Compound, Case, Method, Shortest C-Cu bond length between adsorbate and surface [Å], Shortest N-Cu bond length between adsorbate and surface [Å], Largest Δr(C–C) upon adsorption [Å], Largest change in d(C–N) from the free to the adsorbed molecule [Å]
aniline adsorbed on bare Cu(110), "coverage 0.93 per nm², intact", r2SCAN+rVV10, 2.23, 2.12, 0.028, 0.022